1. cubic Ru3Rh (No. 221): r2SCAN (remark: doubtful) mixing enthalpy (reference states: Rh and Ru, both in space group Fm-3m) -8.992 meV atom⁻¹